Simulation summary

Calculations on trigonal Gd2Pd6In (space group #164) (+0.75% axial strain in the [0001] direction) with DFT-HSE06 yield a degree of spin polarisation around EF of 3.44 %, a max. atomic spin moment ms of 7.098 μB, an energy relative to the unstrained structure of 0.236 meV atom⁻¹ and an applied uniaxial stress (σ > 0 for tension) of 0.509 GPa. Calculations on hexagonal UPtSb (space group #194) with DFT-HSE06 yield a degree of spin polarisation around EF of 24.34 % and a max. atomic spin moment ms of 2.381 μB. Calculations on orthorhombic CoAuIn (space group #74) with DFT-r2SCAN yield a degree of spin polarisation around EF of -37.52 % and a max. atomic spin moment ms of 1.500 μB. With r2SCAN-L, we obtain for cubic CsKUBr6 (space group #216) (remark: doubtful) a degree of spin polarisation around EF of 100 %. With DFT-r2SCAN, we obtain for Ti4NbCo5 (space group P4/mmm) (at 16 GPa) a degree of spin polarisation around EF of 31.13 %. With DFT (LDA), we obtain for hexagonal RbTiBr3 (space group #194) (-2.4% isotropic strain within the (11-20) plane) (remark: doubtful) a degree of spin polarisation around EF of 60.69 %. With HSEsol, we obtain for rhombohedral PtCo2Ni2Al5 (space group #160) (remark: doubtful) a degree of spin polarisation around EF of 31.37 % and a max. atomic spin moment ms of 1.550 μB. Calculations on hexagonal EuGaPb (space group #194) with DFT-PBEsol yield a degree of spin polarisation around EF of 91.72 % and a max. atomic spin moment ms of 6.622 μB.